DFT results

Formula  Space group  Case  Functional  Remark  Result
ordered Sn0.25Ge0.25Si0.5O2  #6  uniaxially strained by +0.8% along [001]  PBE0@PBE  -  calculated smallest direct gap 5.009 eV
Ge8S3Se5  C2/m  at 1.5 GPa  DFT (r2SCAN)  -  longest distance from Ge to its first shell of neighbours 2.786 Å; change in volume -2.243 %
ordered Mg0.375Zn0.625S0.5Se0.5  #6  uniaxially strained by -1.5% along [010]  PBE+D3  -  calculated band gap 1.8 eV
WRuIr2O8  #65  -  DFT (PBE)  -  longest distance from Ir to its first shell of neighbours 2.027 Å
Co4B3  #15  -  SevenNet-0 (machine-learned potential)  -  bulk modulus 279 GPa
In2Al2As3P  Fmm2  -  DFT (r2SCAN)  -  lattice constant a 8.235 Å; lattice constant b 8.257 Å; lattice constant c 11.68 Å; density 4.510 g/cm³; mean distance to the nearest neighbour 2.466 Å
PtGe3Se3Te  P4/mmm  +2% uniaxial strain along [110]  DFT (r2SCAN)  -  mean transverse strain -0.637 %
MnCoPt6  P4mm  +0.5% uniaxial strain along [100]  DFT (PBEsol)  -  volume 14 Å³ per atom
ordered Ta0.5Nb0.5WS4  #6  -  DFT (PBEsol)  -  volume 18 Å³ per atom
WMo2  #69  -  PET-OMat-S (machine-learned potential)  -  volume 16 Å³ per atom
L12 Pt3Al  -  -  CHGNet 0.3.0 (machine-learned potential)  -  shear modulus (Hill average) 28.82 GPa; Young's modulus (Hill average) 82.51 GPa; elastic constant C11 235.2 GPa; elastic constant C12 182.6 GPa; elastic constant C44 30.62 GPa; Poisson's ratio (Hill average) 0.431
CoRh  #156  lattice parameters set to CoFe values  DFT (LDA)  doubtful  net magnetic moment 0.3 μB per atom